[PBEsol] (111)-oriented CrRh3 surface (Pm-3m), 6.5 Å thick film: work function Φ = 5.0 eV
[HSE06] UCrO4 (P21/c) (remark: doubtful: it includes the strain energy of another functional's geometry): formation energy = -3.0 eV/atom
[TM] CdZnO2 (P2), Al substituting for Zn (site 2 of 2), 1 in 6 (remark: doubtful: it includes the strain energy of another functional's geometry): ΔE_sub = -4.0 eV
[r²SCAN] Hf5TaFe4 (P4/mmm), (110) surface, 4.4 Å film: density of states within about 0.2 eV of the Fermi energy = 1.113 states/eV per atom
[HSE06] Ba4PdCuZn2 (P-6m2): density of states within about 0.4 eV of the Fermi energy = 0.718 states/eV per atom
[vdW-DF2] (010)-oriented KBa2BiO5 surface (Immm), 12.9 Å thick film: ionization potential (IP) = 4.5 eV
[PBEsol] WAl3 (Pmm2), neutral missing Al atom (VAl) (site 2 of 3), 32-atom supercell, W-rich conditions: ΔEf = 1.9 eV
[SOGGA] NbNi3, (001) thin film, slab thickness of about 14 Å: work function Φ = 4.2 eV
[r²SCAN] Zr3GeN (Cmcm), Mo incorporated on the Zr sublattice (MoZr) (14-fold site), site fraction 1/18: density of states within about 0.4 eV of the Fermi energy = 0.423 states/eV per atom
[PBEsol] Ga5AlP4As2 (Pm): VRH shear modulus G = 48.47 GPa, modulus of elasticity (Hill average) = 120.9 GPa, Poisson's ratio (Voigt–Reuss–Hill average) = 0.247, empirical Vickers hardness estimate = 7.319 GPa
[PBEsol] (0001)-oriented Mg2In7 surface (P-31m), 14.6 Å thick film: theoretical bandgap = 0.0 eV
[HSE06] TaNbPd (P4/nmm) (remark: doubtful: it includes the strain energy of another functional's geometry): formation energy = -0.3 eV/atom
[PBEsol+D3(BJ)] sanguite (KCuCl3), (010) surface, 13.7 Å thick film (remark: not the ground state): highest spin magnetic moment among all atomic sites = 0.000 μB
[r²SCAN] Ba4HfSn3O12 (R-3m): theoretical bandgap = 4.2 eV
[r²SCAN] (110)-oriented SrPt2In2 surface (C2/m), 12.1 Å thick film: density of states within about 0.2 eV of the Fermi energy = 0.477 states/eV per atom
[r²SCAN] MgLaRh4 (F-43m), neutral Rh on the La site (RhLa), 24 atoms per supercell, pure elements as reference: ΔEf = 2.7 eV